First-principles data

Crystal & System & Theory & Remark & Result \\
\hline
amorphous In-Ga oxide (In:Ga = 1:2) & O atom (bonded to 1 In and 2 Ga; 3.34 Å from the defect) at an O vacancy (charge +2; the missing O was bonded to 2 Ga; nearest metals Ga at 1.9 Å, Ga at 2.7 Å, Ga at 2.8 Å, In at 2.8 Å and Ga at 3.1 Å) & HSE06 on r²SCAN geometries & such values missed their lab check; a learned potential made the glass; the sign means little, as η is near 1 & ¹⁷O quadrupolar coupling constant C_Q 4.19 MHz \\
dissociation step *Co(CO)$_{3}$(NO) → *Co(CO)$_{3}$ + *NO on the (110) facet of CoSi$_{2}$ terminated by both Co and Si & - & harmonic transition-state theory on r²SCAN+rVV10//rev-vdW-DF2 & the same calculation in rev-vdW-DF2 missed its lab check on barriers; the saddle has no imaginary mode on a rigid slab; it probably has a faster way to split & base-10 logarithm of the per-site reverse rate constant in s⁻¹ at 300 °C and unit coverages 7.4; base-10 logarithm of the reactive sticking coefficient at 300 °C 0.0 \\